DFT results

With r2SCAN, we obtain for CsCl-structured RuAl(110) on both sides of 7.9 H atoms per square nanometre (listed from the bottom up, close-packed rows parallel) (remark: an idealized interface) a net charge per unit area of the H from Bader analysis of -4.0 e/nm². Calculations on the point defect Tiᵢ in monoclinic ZrO₂ (with the pure elements as reservoirs) with rev-vdW-DF2 with HSE06 band edges (remark: a lower state may be missing; not checked against measurements) yield an energy of defect formation with the Fermi level at the gap centre of -0.56 eV and a most stable charge state with the Fermi level at midgap of 3 e. Calculations on H₂F₃⁻-induced splitting of SiF₃-OSiH₃ (SiO₂ model cluster) at its Si–O bond under aqueous conditions (3 further explicit waters, etchant at 1 mol/L, associative path) with r²SCAN-D4/SMD//B3LYP-D4 (remark: this method missed its lab check) yield a ΔG(separated reactants → reactant complex) at 25 °C of 14.2 kJ/mol, a G_rel of the 1st TS (forming Si–F bond, 25 °C, zero at separated reactants) of 20.8 kJ/mol, a relative Gibbs energy of intermediate 1 (adduct, 25 °C, separated reactants = 0) of -27.8 kJ/mol, a ΔG(TS2) vs. separated reactants (Si–F formation, 3 H transfers, 25 °C) of -1.8 kJ/mol, a relative free energy at 25 °C of the adduct formed as the second intermediate, with the sum of the isolated reactants set to zero of -42.1 kJ/mol and a Gibbs free energy change for forming the third intermediate (adduct) from the isolated reactants at 25 °C of -41.8 kJ/mol. With PBEsol on HSE06 geometries, we obtain for a Hᵢ-Oᵢ pair in alpha-quartz SiO₂ (charge 0, spin 1/2, about C1 symmetry, nucleus: Si with 4 O at 1.60 to 1.64 Å, 2.68 Å from the atom with the most spin) (remark: the isotropic part lacks core polarization) an A_iso(²⁹Si) of 4.26 MHz and a silicon-29 dipolar hyperfine coupling constant (A∥ − A_iso)/2 of -1.01 MHz. Calculations on an O atom (bonded to 2 Ga and 1 Zn; 3.89 Å from the defect) at interstitial H (charge -1; as a hydroxyl; nearest metals Ga at 2.4 Å, Ga at 2.6 Å, Ga at 2.6 Å, Ga at 2.8 Å and Zn at 2.8 Å) in amorphous Ga-Zn oxide (Ga:Zn = 5:1) with LAK on r²SCAN geometries (remark: such values missed their lab check; a learned potential made the glass; it may ionize in a larger cell; metals trap two of the electrons, and in HSE06 such forms are almost never as stable as charge +1; includes a lasting rearrangement of the glass) yield an oxygen-17 quadrupolar coupling C_Q of 5.16 MHz. Calculations on a Ga atom (bonded to 5 O; 3.40 Å from the defect) at an O vacancy (charge +2; the missing O was bonded to 2 In and 2 Zn; nearest metals In at 2.4 Å, Zn at 2.4 Å, Zn at 2.5 Å, In at 2.7 Å and Ga at 3.4 Å) in amorphous InGaZnO₄ with a low mass density of 5.24 g cm⁻³ with r2SCAN (remark: not checked against measurements; a learned potential made the glass; without the cell's charged background, about 0.2 eV higher per unit of positive charge; with the core hole its sign may differ) yield an initial-state Ga 1s binding energy relative to the average for gallium in the defect-free film of 0.59 eV and an initial-state Ga 1s core-level shift (CLS) from the same atom's binding energy in the pristine structure of 0.01 eV. Calculations on CCHCHCHC* → CHCHCHC* + C* on O-precovered Ru(0001) (9.8 O/nm²) (1.02 nm² cell) with RPBE//rev-vdW-DF2 (remark: not checked against measurements) yield a surface reaction energy ΔE, each adsorbate in its own cell of 1.90 eV. With HSE06, we obtain for N on O's site in rutile SnO2 (P42/mnm) (charge +3, spin 1, about C1 symmetry, nucleus: O with 3 Sn at 2.05 to 2.09 Å, 2.55 Å from the atom with the most spin) (remark: this charge is never the stable one) an oxygen-17 hyperfine interaction tensor eigenvalue closest to zero of -3.22 MHz, a principal component of A(¹⁷O) with the second-largest magnitude of -3.76 MHz, a principal component of A(¹⁷O) with the largest absolute value of -17.2 MHz and a core contribution to the ¹⁷O Fermi contact term of 3.61 MHz. Calculations on atomic Cl adsorbed on Si-terminated CoSi2(111) with detailed balance with unit sticking on rev-vdW-DF2 (remark: this method missed its lab check on binding energies) yield a log10 of the rate constant for desorption in s⁻¹ at 200 °C of -19.5, a log10 of the rate constant for desorption in s⁻¹ at 300 °C of -13.6 and a log10 of the rate constant for desorption in s⁻¹ at 400 °C of -9.5. With DD-RSH-CAM, we obtain for the point defect Ti(Hf) in monoclinic HfO₂ (No. 14) (remark: this charge state isn't settled) a nearest-neighbour Ti–O distance, charge state -2 of 2.13 Å and an off-center displacement of Ti (charge state -2) of 0.05 Å. Calculations on copper interstitial in amorphous Si₂N₂O (charge -1, Fermi level at mid-gap, mean over cells' lowest sites) with PBEsol on r²SCAN geometries (remark: not checked against measurements; a learned potential made the glass; the guest binds to a flaw of the glass in some cells) yield an incorporation energy with respect to bulk Cu of 1.84 eV and a solution energy referenced to the isolated Cu atom of -2.23 eV. With transition-state theory on r²SCAN+rVV10 (no better than guessing on published processes), we obtain for the initial uptake of Mo(CO)6 after the inhibitor benzotriazole (100 Pa; a layer with a one-molecule gap in each cell wherever it stays) on pristine Mo(110) compared to a-SiO₂ with a surface OH density of 4.1 per nm² (precursor at 10 Pa) (remark: this method missed its lab check on sticking probabilities; first steps on ideal surfaces, not a film's selectivity; one patch of a glass that a learned potential made; the slab has a lower form; this approach missed its lab check on selectivity; uptake on Mo(110) may be too high; uptake on SiO2 may be too low) a log10 of the Mo(110)/SiO₂ uptake rate ratio at 150 °C of 9.9, a log10 of the Mo(110)/SiO₂ uptake rate ratio at 250 °C of 11.4 and a log10 of the Mo(110)/SiO₂ uptake rate ratio at 350 °C of 10.1. Calculations on gas-phase SH⁺ formation via e⁻ + Te(SH)₂ → Te(SH) + SH⁺ + 2e⁻ with B2GP-PLYP-D3(BJ)//ωB97X-D3(BJ) (remark: not checked against measurements) yield a reaction threshold energy from thermochemistry at 0 K of 12.42 eV. With ωB97M-V/SMD//B3LYP-D4, we obtain for acid attack by aqueous H₃O⁺ on the silicon nitride model cluster Si(NH₂)₂F-NHSiH₃ with hydrolysis of its Si–N bond (no further explicit waters, etchant at 1 mol/L, associative path) (remark: this method missed its lab check; the change with temperature is unreliable; probably overstates the barrier, as another protonated group would leave first; a lower path may exist; with so few waters the separated reactants lie too high, so the etchant seems too reactive; ωB97M-V's Si-N barriers are far below those from measured etch rates) a largest free energy barrier at 80 °C measured from the reactants or any preceding minimum of 132.7 kJ/mol, a log10 of the Eyring rate constant per bond (s⁻¹) at 80 °C and 1 M etchant of -6.8, a largest free energy barrier at 160 °C measured from the reactants or any preceding minimum of 133.4 kJ/mol and a log10 of the Eyring rate constant per bond (s⁻¹) at 160 °C and 1 M etchant of -3.1. Calculations on Hf/N-terminated HfN(100) with adsorbed cyclo-CH(CH₃)CH₂CH₂CH₂CH₂ with optB88-vdW//rev-vdW-DF2 (remark: the same calculation in rev-vdW-DF2 missed its lab check; the program warned about an electronic state) yield an E_ads (negative if bound) of -0.71 eV and a ΔE_form (ref. CH₄(g) and H₂(g)) of 3.31 eV. With ωB97M-V//r²SCAN+rVV10, we obtain for H₂ adsorbed on OH-terminated 4H-SiC(0001), with one OH on each top Si atom (coverage 1.02 per nm², intact) (remark: not checked against measurements; an idealized termination) an adsorption energy E_ads (negative = exothermic) of -0.06 eV.